First-principles data

* the gas-phase dissociation Co(SiCl3) → Co + SiCl3: ωB97M-V//ωB97X-D3(BJ) (remark: not checked against measurements) bond dissociation energy at 0 K 2.85 eV
* dissociation of gaseous Hf(NCO)4 into Hf(NCO)3 and NCO: PBE0-D3(BJ)//ωB97X-D3(BJ) (remark: not checked against measurements) bond dissociation energy at 0 K 5.49 eV
* dissociation of gaseous Co(CO)2(NO)(PH3) into Co(CO)(NO)(PH3) and CO: PBE0-D3(BJ)//ωB97X-D3(BJ) (remark: not checked against measurements) bond dissociation energy at 0 K 1.50 eV
* dissociation of gaseous Ir(SiH3)(CO)4 into Ir(CO)4 and SiH3: PBE0-D3(BJ)//ωB97X-D3(BJ) (remark: not checked against measurements) bond dissociation energy at 0 K 2.82 eV
* gas-phase dissociation AlBr3(py) → AlBr2(py) + Br, py: pyridine: r²SCAN-D4//ωB97X-D3(BJ) (remark: not checked against measurements) bond dissociation energy at 0 K 4.46 eV
* the gas-phase dissociation GaMe(nPr) → GaMe + nPr: r²SCAN-D4//ωB97X-D3(BJ) (remark: not checked against measurements) bond dissociation energy at 0 K 1.23 eV
* gas-phase dissociation MgEt(NH2) → Mg(NH2) + C2H5: ωB97M-V//ωB97X-D3(BJ) (remark: not checked against measurements) bond dissociation energy at 0 K 2.52 eV
* gas-phase dissociation SiMe3(OMe) → SiMe2(OMe) + CH3: B2GP-PLYP-D3(BJ)//ωB97X-D3(BJ) (remark: not checked against measurements) bond dissociation energy at 0 K 3.89 eV